{"formula": "ordered Cd0.5Zn0.5O", "sg": "#166", "xc": "LDA", "E − E(Pmc21) [meV/atom]": -20.21}